Computed values

crystal	symmetry	system	method	remark	overall reaction energy per atom removed [eV]
fluorinated (110) face of rutile-phase SnO$_2$ carrying 9.3 fluorine atoms per square nanometer	-	reaction Sn* + 4 F* + NH3(g) → Sn vacancy + SnF3(NH2)(g) + HF(g) at a top Sn atom (originally bonded to 5 O and 1 F), 1.29 nm² cell	ωB97M-V//r2SCAN+rVV10	r2SCAN+rVV10 missed its lab check on which materials etch; sensitive to the slab's thickness	6.25
sixfold-coordinated site on GaF$_3$(01-12)	-	reaction Ga* + 3 F* + C2H6(g) → Ga vacancy + GaF2(C2H5)(g) + HF(g) at a top Ga atom (originally bonded to 6 F), 2.01 nm² cell	r2SCAN+rVV10	this method missed its lab check on which materials etch	5.26
solid SnF$_4$	I4/mmm	etch reaction SnF4(s) + C2H6(g) → SnF3(C2H5)(g) + HF(g)	RPBE//r2SCAN+rVV10	only r2SCAN+rVV10 has a lab check's verdict	0.57
amorphous form of ZrF$_4$	-	reaction Zr* + 4 F* + 3 SiBr4(g) → Zr vacancy + ZrFBr3(g) + 3 SiFBr3(g) at a top Zr atom (originally bonded to 6 F), 1.39 nm² cell	HSE06-D3(BJ)//r2SCAN+rVV10	r2SCAN+rVV10 missed its lab check on which materials etch; one site of one small amorphous model	1.85
(01-12) InF$_3$	-	reaction In* + 3 F* + 3 CH3SH(g) → In vacancy + In(SCH3)3(g) + 3 HF(g) at a top In atom (originally bonded to 6 F), 1.17 nm² cell	ωB97M-V//r2SCAN+rVV10	r2SCAN+rVV10 missed its lab check on which materials etch	3.87
solid CaF$_2$	Fm-3m	etch reaction CaF2(s) + TMEDA(g) → CaF2(TMEDA)(g) (TMEDA = tetramethylethylenediamine)	ωB97M-V//r2SCAN+rVV10	only r2SCAN+rVV10 has a lab check's verdict	2.84
(111) SrF$_2$	-	reaction Sr* + 2 F* + HI(g) → Sr vacancy + SrFI(g) + HF(g) at a top Sr atom (originally bonded to 7 F), 1.29 nm² cell	r2SCAN+rVV10	this method missed its lab check on which materials etch	6.32
solid MgF$_2$	P42/mnm	etch reaction MgF2(s) + en(g) → MgF2(en)(g) (en = ethylenediamine)	rev-vdW-DF2//r2SCAN+rVV10	only r2SCAN+rVV10 has a lab check's verdict	1.87